Simulation summary

Crystal	System	Functional	Remark	Oxygen-17 quadrupolar coupling C_Q [MHz]	EFG tensor asymmetry
low-density a-InGaZnO4 model with ρ = 5.24 g·cm⁻³	O atom (bonded to 2 Ga and 1 Zn; 2.50 Å from the defect) at an O vacancy holding one H (charge -1; as H on metal; the missing O was bonded to 1 In, 2 Ga and 1 Zn; nearest metals Zn at 1.6 Å, In at 2.0 Å, Ga at 2.3 Å, In at 3.2 Å and Ga at 3.4 Å)	r²SCAN	such values missed their lab check; a learned potential made the glass; it may ionize in a larger cell; metals trap two of the electrons, and in HSE06 such forms are almost never as stable as charge +1	5.97	0.69